crystal & symmetry & functional & volume-normalised absorption cross-section of a small spherical particle in water over 400–700 nm [μm²/μm³] & volume-normalised absorption cross-section of a small spherical particle in water over 700–1350 nm [μm²/μm³] \\
\hline
Pt2AuZn2 & P4/mbm & r2SCAN & 21 & 4.6 \\